First-principles data

When Ti substituting for Al in 4H-AlN (P63mc) (2a (0, 0, 0)) is calculated with DD-RSH-CAM, the trap level E_t − E_v (+1/0) is 4.01 eV, the trap depth E_c − E_t (+1/0) is 2.31 eV, the trap level E_t − E_v (0/-1) is 6.00 eV and the trap depth E_c − E_t (0/-1) is 0.33 eV.